Computed values

Calculations on an O atom (bonded to 1 H at 0.99 Å and 3 Hf at 2.23 to 2.52 Å; bonded to the added H; 6.7 Å into the amorphous HfO2 from the interface) at interstitial H (charge +1; 6.7 Å into the amorphous HfO2 from the interface) in a stack of single-layer WSe2 with an amorphous HfO2 overlayer with PBEsol ΔSCF on HSE06+D3(BJ) geometries (remark: atoms' shifts narrowly missed their lab check; one small model of the interface; includes a wider rearrangement of the stack) yield a core-level O 1s binding-energy shift (relative to the same atom without the defect) of 1.39 eV, an initial-state part of the O 1s shift (relative to the same atom without the defect) of 0.84 eV and a final-state (screening) part of the O 1s shift (relative to the same atom without the defect) of 0.55 eV.
With r²SCAN ΔSCF on r²SCAN+rVV10 geometries, we obtain for an O atom (in C5HF6O2; bonded to C, and to Hf of the surface) of reacted hexafluoroacetylacetone (enol) (split into C5HF6O2 (on Hf and O) and H (on O)) on clean monoclinic HfO2(001) slab (adsorbate coverage of 0.95 per nm²) (remark: not checked against measurements; the surface is metastable, as it has a lower form; other products may be lower) a core-level O 1s binding-energy shift (relative to O bonded to C in gaseous Hhfac) of -1.91 eV, an initial-state part of the O 1s shift (relative to O bonded to C in gaseous Hhfac) of -0.67 eV and a final-state (screening) part of the O 1s shift (relative to O bonded to C in gaseous Hhfac) of -1.24 eV.
Calculations on an O atom (of a hydroxyl; neighbours Zn at 1.99 Å (which has 4 O), Zn at 2.00 Å (5 O), Zn at 2.07 Å (5 O); H at 1.008 Å; 1.01 Å from the defect) at interstitial H (charge +1; as a hydroxyl; nearest metals Zn at 2.4 Å, Zn at 2.5 Å, Zn at 2.5 Å, Zn at 2.6 Å and Zn at 2.8 Å) in amorphous Ga-Zn oxide (Ga:Zn = 1:5) with LAK ΔSCF on r²SCAN geometries (remark: a learned potential made the glass; includes a lasting rearrangement of the glass; without the cell's charged background, about 0.2 eV higher per unit of positive charge) yield a core-level O 1s binding-energy shift (relative to its element's mean in the defect-free film) of 0.62 eV.
With HSE06 ΔSCF on r²SCAN+rVV10 geometries, we obtain for a surface O atom (bonded to H and 2 Al, and to Ru of the adsorbate; donating 2 H bonds to O; level with the adsorbate-free surface's top heavy atom; one of 2 alike) beside the adsorbed product of the step O-H* + RuCp2 → O-Ru(C5H5)* + CpH on surface-hydroxylated (0001) α-Al2O3 (areal density of bridging OH = 15.3 nm⁻²) (adsorbate coverage of 0.73 per nm²) (remark: its lab check passed, but had no case like this; the product may have lower forms) a core-level O 1s binding-energy shift (relative to the substrate's own line) of 1.66 eV.
Calculations on an O atom (in ClMoO2; bonded to Mo; one of 2 alike) of the adsorbed product of the step S-H* + MoO2Cl2 → S-MoO2Cl* + HCl on Ge(100)-(2×1), with one SH and one H on each dimer, and every SH on the same side of the row (coverage 0.78 per nm²) with r²SCAN ΔSCF on r²SCAN+rVV10 geometries (remark: not checked against measurements; the product may have lower forms; less sure, as electrons probably drifted into a level that the hole pulls down) yield a core-level O 1s binding-energy shift (relative to O bonded to Mo in gaseous MoO2Cl2) of -2.85 eV and a final-state (screening) part of the O 1s shift (relative to O bonded to Mo in gaseous MoO2Cl2) of -2.33 eV.
Calculations on an O atom (bonded to 1 W at 1.82 Å, 1 Ga at 1.94 Å and 1 In at 2.40 Å; bonded to the added W; 2.5 Å into the amorphous InGaZnO4 from the interface) at W on Ga's site with added F (charge +2; at the interface) in a stack of a-Al2O3-coated a-InGaZnO4 with r²SCAN ΔSCF on HSE06 geometries (remark: atoms' shifts narrowly missed their lab check; one small model of the interface; includes a wider rearrangement of the stack; atoms move off their sites) yield a core-level O 1s binding-energy shift (relative to the same atom without the defect) of 1.58 eV.
With PBEsol ΔSCF on HSE06 geometries, we obtain for an O atom (bonded to 3 Si at 1.76 to 1.79 Å; 4.5 Å from the defect's centre; 5.4 Å into the amorphous SiO2 from the interface at the Si face (0001) of 4H-SiC) at an O vacancy (charge +2; 2.3 Å into the amorphous SiO2 from the interface at the C face (000-1) of 4H-SiC) in a stack of SiO2 (nitrided) on SiC (4H polytype, polar planes) (remark: atoms' shifts narrowly missed their lab check; one small model of the interface; not converged with the cell's size) a core-level O 1s binding-energy shift (relative to the mean line inside the amorphous SiO2 without the defect) of 3.17 eV and an initial-state part of the O 1s shift (relative to the mean line inside the amorphous SiO2 without the defect) of 3.52 eV.
Calculations on an O atom (bonded to C and Hf, and to Mo of the surface; one of 3 alike) of intact adsorbed Hf(OEt)4 on bare Mo(110) slab (adsorbate coverage of 0.65 per nm²) with RPBE ΔSCF on r²SCAN+rVV10 geometries (remark: not checked against measurements) yield a core-level O 1s binding-energy shift (relative to O bonded to C and Hf in gaseous Hf(OEt)4, a mean over 4 such atoms, after adding the adsorbate-free surface's work function) of -0.61 eV.
Calculations on an O atom (neighbours Ga at 1.84 Å (which has 5 O), Ga at 1.86 Å (4 O), Ga at 1.96 Å (3 O); 2.85 Å from the defect) at an O vacancy (charge 0; the missing O was bonded to 3 Ga; nearest metals Ga at 1.5 Å, Ga at 1.9 Å, Ga at 2.2 Å, Ga at 3.1 Å and Zn at 3.4 Å) in amorphous gallium-zinc oxide (2:1 Ga:Zn) with LAK ΔSCF on r²SCAN geometries (remark: not checked against measurements; a learned potential made the glass; includes a lasting rearrangement of the glass) yield a core-level O 1s binding-energy shift (relative to its element's mean in the defect-free film) of 0.06 eV.
With r²SCAN ΔSCF on HSE06 geometries, we obtain for an O atom (bonded to 2 Al at 1.82 to 1.86 Å and 1 Ga at 2.06 Å; 2.8 Å from the defect's centre; 0.8 Å into the amorphous Al2O3 from the interface at the Ga face (0001) of Al0.25Ga0.75N) at an N vacancy with added F (charge 0; 0.6 Å into the Al0.25Ga0.75N from the interface at the Ga face (0001) of Al0.25Ga0.75N) in a stack of Al2O3/Al0.25Ga0.75N(0001) stack (remark: atoms' shifts narrowly missed their lab check; one small model of the interface; the glass has partly ordered) a core-level O 1s binding-energy shift (relative to the mean line inside the amorphous Al2O3 without the defect) of -0.24 eV.
Calculations on an O atom (neighbours Ga at 1.84 Å (which has 4 O), Zn at 1.93 Å (4 O), In at 2.15 Å (5 O)) in In-Ga-Zn oxide (amorphous, 1:3:2 metal atomic ratio) (quenched, defect-free, sample ID 6) with LAK ΔSCF on r²SCAN geometries (remark: not checked against measurements; a learned potential made the glass) yield a core-level O 1s binding-energy shift (relative to its element's mean in the defect-free film) of -0.44 eV.
Calculations on an O atom (of a hydroxyl; neighbours Zn at 2.01 Å (which has 5 O), Zn at 2.09 Å (6 O), Zn at 2.40 Å (6 O); H at 0.965 Å; 0.97 Å from the defect) at interstitial H (charge -1; as a hydroxyl; nearest metals Zn at 2.4 Å, Zn at 2.6 Å, Ga at 2.7 Å, In at 2.7 Å and In at 3.0 Å) in In-Ga-Zn oxide (amorphous, 3:2:1 metal atomic ratio) with LAK ΔSCF on r²SCAN geometries (remark: a learned potential made the glass; metals trap two of the electrons, and in HSE06 such forms are almost never as stable as charge +1; includes a lasting rearrangement of the glass; without the cell's charged background, about 0.2 eV higher per unit of positive charge) yield a core-level O 1s binding-energy shift (relative to its element's mean in the defect-free film) of 0.74 eV.